Computed values

Task: estimate the r2SCAN result for rock-salt CoO (space group Fm-3m).
Answer: mean surface energy of the equilibrium shape 0.986 J/m², flatness of the equilibrium shape 1, elongation of the equilibrium shape 1 and formation energy of a 5 nm particle -0.989 eV per atom

Q: What does r2SCAN+rVV10 give for Ca2Zn3Ga5 (space group P-4m2)?
A: The mean surface energy of the equilibrium shape is 1.156 J/m², the share of the equilibrium shape on its main form of face is 37 %, the flatness of the equilibrium shape is 1, the elongation of the equilibrium shape is 1.05, the sphericity of the equilibrium shape is 0.95 and the formation energy of a 5 nm particle is -0.260 eV per atom.

Q: What does r2SCAN give for Y2ScN3 (space group Immm)?
A: The mean surface energy of the equilibrium shape is 1.13 J/m², the share of the equilibrium shape on its main form of face is 67 %, the flatness of the equilibrium shape is 1.002, the elongation of the equilibrium shape is 1.01, the sphericity of the equilibrium shape is 0.81 and the formation energy of a 5 nm particle is -1.832 eV per atom.

Task: estimate the r2SCAN result for Y2ScIn (space group Cmcm, #63).
Answer: mean surface energy of the equilibrium shape 1.08 J/m², flatness of the equilibrium shape 1.08, elongation of the equilibrium shape 1.03, sphericity of the equilibrium shape 0.95 and formation energy of a 5 nm particle -0.118 eV per atom

Task: estimate the r2SCAN+rVV10 result for Ba2Ca2Bi3 (space group Fdd2).
Answer: mean surface energy of the equilibrium shape 0.534 J/m², share of the equilibrium shape on its main form of face 24 %, flatness of the equilibrium shape 1.04, elongation of the equilibrium shape 1.04, sphericity of the equilibrium shape 0.96 and formation energy of a 5 nm particle -0.906 eV per atom

Q: What does r2SCAN+rVV10 give for Cu8Ge (space group Cmcm, #63)?
A: The mean surface energy of the equilibrium shape is 1.67 J/m², the flatness of the equilibrium shape is 1.039, the elongation of the equilibrium shape is 1.07, the sphericity of the equilibrium shape is 0.94 and the formation energy of a 5 nm particle is 0.154 eV per atom.

Q: What does r2SCAN+rVV10 give for HoCoGa3Ge (space group I4/mmm, #139) (remark: with most of the surface rearranged)?
A: The mean surface energy of the equilibrium shape is 1.12 J/m² and the elongation of the equilibrium shape is 1.

Q: What does r2SCAN give for Cr5Te4Se4 (space group C2/m, #12)?
A: The mean surface energy of the equilibrium shape is 0.43 J/m², the share of the equilibrium shape on its main form of face is 56 %, the flatness of the equilibrium shape is 1.14, the elongation of the equilibrium shape is 1.17 and the formation energy of a 5 nm particle is -0.518 eV per atom.

Q: What does PBEsol give for SmHf2Rh3 (space group P4/mmm, #123)?
A: The mean surface energy of the equilibrium shape is 1.57 J/m², the share of the equilibrium shape on its main form of face is 30 %, the flatness of the equilibrium shape is 1.153, the elongation of the equilibrium shape is 1, the sphericity of the equilibrium shape is 0.93 and the formation energy of a 5 nm particle is -0.574 eV per atom.

Q: What does r2SCAN give for Tl2NpF6 (space group C2/c, #15)?
A: The mean surface energy of the equilibrium shape is 0.215 J/m², the share of the equilibrium shape on its main form of face is 41 %, the flatness of the equilibrium shape is 1.01, the elongation of the equilibrium shape is 1.53, the sphericity of the equilibrium shape is 0.91 and the formation energy of a 5 nm particle is -3.087 eV per atom.

Task: estimate the r2SCAN result for FeB-type LaCu.
Answer: mean surface energy of the equilibrium shape 0.97 J/m², share of the equilibrium shape on its main form of face 22 %, flatness of the equilibrium shape 1.027, elongation of the equilibrium shape 1.07, sphericity of the equilibrium shape 0.95 and formation energy of a 5 nm particle 0.024 eV per atom

Q: What does r2SCAN give for FeNi15Sb4 (space group P21/m, #11)?
A: The mean surface energy of the equilibrium shape is 1.38 J/m² and the share of the equilibrium shape on its main form of face is 34 %.

Q: What does vdW-DF3-opt2 give for Bi3InTe4 (space group R-3m, #166)?
A: The mean surface energy of the equilibrium shape is 0.33 J/m², the share of the equilibrium shape on its main form of face is 42 %, the flatness of the equilibrium shape is 1.99, the elongation of the equilibrium shape is 1 and the formation energy of a 5 nm particle is -0.100 eV per atom.

Task: estimate the r2SCAN+rVV10 result for Sc4Sb3Se (space group Cmmm, #65).
Answer: mean surface energy of the equilibrium shape 0.69 J/m², flatness of the equilibrium shape 1, elongation of the equilibrium shape 1.07, sphericity of the equilibrium shape 0.81 and formation energy of a 5 nm particle -1.154 eV per atom

Q: What does r2SCAN give for Li6ZnGa2 (space group Cmcm, #63)?
A: The mean surface energy of the equilibrium shape is 0.72 J/m², the share of the equilibrium shape on its main form of face is 34 %, the flatness of the equilibrium shape is 1.08, the elongation of the equilibrium shape is 1.15, the sphericity of the equilibrium shape is 0.94 and the formation energy of a 5 nm particle is -0.168 eV per atom.

Task: estimate the r2SCAN+rVV10 result for CuZn2AlSe4 (space group I-4) (face: (1 0 1)).
Answer: mean surface energy of the equilibrium shape 0.65 J/m², elongation of the equilibrium shape 1, sphericity of the equilibrium shape 0.89, formation energy of a 5 nm particle -0.662 eV per atom and share of the equilibrium shape on {101} 0.0 %

Task: estimate the r2SCAN result for Y3InO6 (space group Ia-3, #206).
Answer: mean surface energy of the equilibrium shape 1.01 J/m², share of the equilibrium shape on its main form of face 100 %, flatness of the equilibrium shape 1, elongation of the equilibrium shape 1, sphericity of the equilibrium shape 0.85 and formation energy of a 5 nm particle -3.207 eV per atom

Task: estimate the r2SCAN result for ZrAuAl (space group Pnma, #62).
Answer: mean surface energy of the equilibrium shape 1.69 J/m², share of the equilibrium shape on its main form of face 29 %, flatness of the equilibrium shape 1.093, elongation of the equilibrium shape 1.03, sphericity of the equilibrium shape 0.96 and formation energy of a 5 nm particle -0.446 eV per atom

Task: estimate the r2SCAN result for ScTi2N2 (space group R-3m, #166).
Answer: mean surface energy of the equilibrium shape 1.67 J/m², share of the equilibrium shape on its main form of face 89.8 %, flatness of the equilibrium shape 1, elongation of the equilibrium shape 1.11, sphericity of the equilibrium shape 0.82 and formation energy of a 5 nm particle -1.517 eV per atom

Q: What does PBEsol give for ZrTe (space group P-6m2) (remark: with most of the surface rearranged)?
A: The mean surface energy of the equilibrium shape is 1.197 J/m², the share of the equilibrium shape on its main form of face is 60 %, the flatness of the equilibrium shape is 1, the elongation of the equilibrium shape is 1.29, the sphericity of the equilibrium shape is 0.96 and the formation energy of a 5 nm particle is -0.778 eV per atom.

Task: estimate the r2SCAN result for Sc4HfN4 (space group I4/m, #87).
Answer: mean surface energy of the equilibrium shape 1.505 J/m², share of the equilibrium shape on its main form of face 63 %, flatness of the equilibrium shape 1.08, elongation of the equilibrium shape 1, sphericity of the equilibrium shape 0.83 and formation energy of a 5 nm particle -1.722 eV per atom

Q: What does r2SCAN give for Ti2NiB2 (space group P4/mbm)?
A: The mean surface energy of the equilibrium shape is 2.796 J/m², the share of the equilibrium shape on its main form of face is 47 %, the flatness of the equilibrium shape is 1, the elongation of the equilibrium shape is 1.05, the sphericity of the equilibrium shape is 0.94 and the formation energy of a 5 nm particle is -0.540 eV per atom.

Q: What does r2SCAN give for Mn5Ge (space group Amm2, #38)?
A: The mean surface energy of the equilibrium shape is 1.32 J/m², the share of the equilibrium shape on its main form of face is 38 %, the flatness of the equilibrium shape is 1.03, the elongation of the equilibrium shape is 1.01, the sphericity of the equilibrium shape is 0.93 and the formation energy of a 5 nm particle is 0.101 eV per atom.

Q: What does LDA give for GaSbO4 (space group Cmmm, #65)?
A: The mean surface energy of the equilibrium shape is 1.27 J/m², the share of the equilibrium shape on its main form of face is 49 %, the flatness of the equilibrium shape is 2.199, the elongation of the equilibrium shape is 1.07, the sphericity of the equilibrium shape is 0.82 and the formation energy of a 5 nm particle is -1.798 eV per atom.

Q: What does r2SCAN give for V6MnGa (space group P4/mmm, #123)?
A: The mean surface energy of the equilibrium shape is 2.25 J/m², the flatness of the equilibrium shape is 1.06, the elongation of the equilibrium shape is 1, the sphericity of the equilibrium shape is 0.96 and the formation energy of a 5 nm particle is 0.122 eV per atom.

Q: What does PBEsol give for Ga7AlBi8 (space group F-43m, #216)?
A: The mean surface energy of the equilibrium shape is 0.43 J/m², the flatness of the equilibrium shape is 1, the elongation of the equilibrium shape is 1, the sphericity of the equilibrium shape is 0.94 and the formation energy of a 5 nm particle is 0.170 eV per atom.

Task: estimate the r2SCAN result for Cr3Si-type Ta3Pt.
Answer: mean surface energy of the equilibrium shape 2.82 J/m², flatness of the equilibrium shape 1, elongation of the equilibrium shape 1, sphericity of the equilibrium shape 0.98 and formation energy of a 5 nm particle -0.088 eV per atom

Task: estimate the PBEsol result for Nb4AlC3 MAX phase.
Answer: mean surface energy of the equilibrium shape 2.481 J/m², share of the equilibrium shape on its main form of face 41 %, flatness of the equilibrium shape 1, elongation of the equilibrium shape 1.09, sphericity of the equilibrium shape 0.93 and formation energy of a 5 nm particle -0.383 eV per atom

Task: estimate the r2SCAN result for wolframite-type MgWO4 (space group P2/c, #13).
Answer: mean surface energy of the equilibrium shape 0.869 J/m², share of the equilibrium shape on its main form of face 23 %, flatness of the equilibrium shape 1.48, elongation of the equilibrium shape 1.07, sphericity of the equilibrium shape 0.91 and formation energy of a 5 nm particle -2.576 eV per atom

Q: What does PBEsol give for Ni3B (space group Pnma)?
A: The mean surface energy of the equilibrium shape is 2.677 J/m², the share of the equilibrium shape on its main form of face is 12 %, the flatness of the equilibrium shape is 1.06, the elongation of the equilibrium shape is 1.02, the sphericity of the equilibrium shape is 0.97 and the formation energy of a 5 nm particle is -0.114 eV per atom.

Task: estimate the r2SCAN result for Ti2Ag (space group I4/mmm, #139) (face: (0 0 1)).
Answer: mean surface energy of the equilibrium shape 1.85 J/m², share of the equilibrium shape on its main form of face 28 %, flatness of the equilibrium shape 1.32, elongation of the equilibrium shape 1, sphericity of the equilibrium shape 0.95 and formation energy of a 5 nm particle 0.205 eV per atom

Task: estimate the PBEsol result for Au2Ga (space group Cmc21).
Answer: mean surface energy of the equilibrium shape 0.87 J/m², share of the equilibrium shape on its main form of face 36 %, flatness of the equilibrium shape 1.325, elongation of the equilibrium shape 1.05, sphericity of the equilibrium shape 0.94 and formation energy of a 5 nm particle -0.059 eV per atom